1. clean (0001) facet of Ru, reaction [C4H6O2]H* + RuO4 → [C4H6O2]ORuO2(OH)* at a full inhibitor layer of butanoic acid (bound by nPrCOOH → C4H7O2* + ½ H2; 6.3 per nm²), less one molecule per cell,, supercell area of 1.57 nm²: r²SCAN+rVV10 (remark: an unconfirmed saddle) dTS(H–O), reacting atoms 1.07 Å, dTS(C–O), reacting atoms 2.24 Å, dTS(C–H), reacting atoms 1.59 Å